- Sb2SeTe2, isolated sheet, +0.75% biaxial strain in its plane: DFT-r2SCAN (remark: doubtful) electron affinity 4.64 eV
- MgZnO2 (space group No. 156), P3m1 order with 33% unlike pairs: MACE-MPA-0+D3(BJ) (machine-learned potential) enthalpy of formation -2.21 eV atom⁻¹
- Pb5In3 (space group No. 156): DFT-PBEsol theoretical density 10.17 g/cm³, mean nearest-neighbour (NN) spacing 3.339 Å, unit cell dimension a 3.459 Å, lattice parameter c 21.75 Å, mean distance between the lead site and the 12 closest atoms 3.439 Å
- FeO (space group Fm-3m), +1.6% biaxial strain in the (111) plane: DFT-PBEsol magnetic moment 2.00 Bohr magnetons per atom